## Ge12Sb19Te28Se41 glass
r2SCAN+rVV10 results
remark: a learned potential made the glass
vibrational specific heat (harmonic, T = 500 K): 0.246 J g⁻¹ K⁻¹
vibrational specific heat (harmonic, T = 600 K): 0.247 J g⁻¹ K⁻¹

## In14As5Te9Se72 glass
r2SCAN+rVV10 results
remark: a learned potential made the glass
vibrational specific heat (harmonic, T = 100 K): 0.212 J g⁻¹ K⁻¹
vibrational specific heat (harmonic, T = 150 K): 0.245 J g⁻¹ K⁻¹
vibrational specific heat (harmonic, T = 200 K): 0.260 J g⁻¹ K⁻¹
vibrational specific heat (harmonic, T = 250 K): 0.268 J g⁻¹ K⁻¹
vibrational specific heat (harmonic, T = 300 K): 0.272 J g⁻¹ K⁻¹
vibrational specific heat (harmonic, T = 400 K): 0.277 J g⁻¹ K⁻¹

## amorphous C52H37Si11 at 1.723 g/cm³
r2SCAN+rVV10 results
remark: a learned potential made the glass
vibrational specific heat (harmonic, T = 100 K): 0.283 J g⁻¹ K⁻¹
vibrational specific heat (harmonic, T = 150 K): 0.465 J g⁻¹ K⁻¹
vibrational specific heat (harmonic, T = 200 K): 0.640 J g⁻¹ K⁻¹
vibrational specific heat (harmonic, T = 250 K): 0.808 J g⁻¹ K⁻¹
vibrational specific heat (harmonic, T = 300 K): 0.966 J g⁻¹ K⁻¹
vibrational specific heat (harmonic, T = 400 K): 1.25 J g⁻¹ K⁻¹

## 86.6SiO2·10.3MgO·3.1P2O5 glass
r2SCAN+rVV10 results
remark: a learned potential made the glass
vibrational specific heat (harmonic, T = 100 K): 0.264 J g⁻¹ K⁻¹
vibrational specific heat (harmonic, T = 150 K): 0.417 J g⁻¹ K⁻¹
vibrational specific heat (harmonic, T = 200 K): 0.546 J g⁻¹ K⁻¹
vibrational specific heat (harmonic, T = 250 K): 0.654 J g⁻¹ K⁻¹
vibrational specific heat (harmonic, T = 300 K): 0.744 J g⁻¹ K⁻¹
vibrational specific heat (harmonic, T = 400 K): 0.882 J g⁻¹ K⁻¹

## amorphous In61Ge25Zr14 oxide
r2SCAN+rVV10 results
remark: a learned potential made the glass
vibrational specific heat (harmonic, T = 100 K): 0.177 J g⁻¹ K⁻¹
vibrational specific heat (harmonic, T = 150 K): 0.259 J g⁻¹ K⁻¹
vibrational specific heat (harmonic, T = 200 K): 0.321 J g⁻¹ K⁻¹
vibrational specific heat (harmonic, T = 250 K): 0.367 J g⁻¹ K⁻¹
vibrational specific heat (harmonic, T = 300 K): 0.401 J g⁻¹ K⁻¹
vibrational specific heat (harmonic, T = 400 K): 0.445 J g⁻¹ K⁻¹

## amorphous Hf57Ba43 oxide
r2SCAN+rVV10 results
remark: a learned potential made the glass
vibrational specific heat (harmonic, T = 500 K): 0.316 J g⁻¹ K⁻¹
vibrational specific heat (harmonic, T = 600 K): 0.324 J g⁻¹ K⁻¹

## Si0.76B0.24O1.144N0.49 glass
r2SCAN+rVV10 results
remark: a learned potential made the glass
vibrational specific heat (harmonic, T = 100 K): 0.235 J g⁻¹ K⁻¹
vibrational specific heat (harmonic, T = 150 K): 0.388 J g⁻¹ K⁻¹
vibrational specific heat (harmonic, T = 200 K): 0.525 J g⁻¹ K⁻¹
vibrational specific heat (harmonic, T = 250 K): 0.643 J g⁻¹ K⁻¹
vibrational specific heat (harmonic, T = 300 K): 0.745 J g⁻¹ K⁻¹
vibrational specific heat (harmonic, T = 400 K): 0.903 J g⁻¹ K⁻¹

## Si32C57H11 glass (at.%, ρ = 2.362 g/cm³)
r2SCAN+rVV10 results
remark: a learned potential made the glass
vibrational specific heat (harmonic, T = 500 K): 1.12 J g⁻¹ K⁻¹
vibrational specific heat (harmonic, T = 600 K): 1.21 J g⁻¹ K⁻¹

## amorphous Zr61Hf39 oxide
r2SCAN+rVV10 results
remark: a learned potential made the glass
vibrational specific heat (harmonic, T = 100 K): 0.143 J g⁻¹ K⁻¹
vibrational specific heat (harmonic, T = 150 K): 0.221 J g⁻¹ K⁻¹
vibrational specific heat (harmonic, T = 200 K): 0.282 J g⁻¹ K⁻¹
vibrational specific heat (harmonic, T = 250 K): 0.328 J g⁻¹ K⁻¹
vibrational specific heat (harmonic, T = 300 K): 0.361 J g⁻¹ K⁻¹
vibrational specific heat (harmonic, T = 400 K): 0.402 J g⁻¹ K⁻¹

## Si26C56H18 glass (at.%, ρ = 2.434 g/cm³)
r2SCAN+rVV10 results
remark: a learned potential made the glass
vibrational specific heat (harmonic, T = 100 K): 0.176 J g⁻¹ K⁻¹
vibrational specific heat (harmonic, T = 150 K): 0.345 J g⁻¹ K⁻¹
vibrational specific heat (harmonic, T = 200 K): 0.512 J g⁻¹ K⁻¹
vibrational specific heat (harmonic, T = 250 K): 0.667 J g⁻¹ K⁻¹
vibrational specific heat (harmonic, T = 300 K): 0.805 J g⁻¹ K⁻¹
vibrational specific heat (harmonic, T = 400 K): 1.02 J g⁻¹ K⁻¹

## 66.7ZrO2·23.5La2O3·9.9BaO glass
r2SCAN+rVV10 results
remark: a learned potential made the glass
vibrational specific heat (harmonic, T = 100 K): 0.176 J g⁻¹ K⁻¹
vibrational specific heat (harmonic, T = 150 K): 0.258 J g⁻¹ K⁻¹
vibrational specific heat (harmonic, T = 200 K): 0.318 J g⁻¹ K⁻¹
vibrational specific heat (harmonic, T = 250 K): 0.360 J g⁻¹ K⁻¹
vibrational specific heat (harmonic, T = 300 K): 0.389 J g⁻¹ K⁻¹
vibrational specific heat (harmonic, T = 400 K): 0.424 J g⁻¹ K⁻¹

## amorphous Ta83Hf11Ti6 oxide
r2SCAN+rVV10 results
remark: a learned potential made the glass
vibrational specific heat (harmonic, T = 500 K): 0.355 J g⁻¹ K⁻¹
vibrational specific heat (harmonic, T = 600 K): 0.368 J g⁻¹ K⁻¹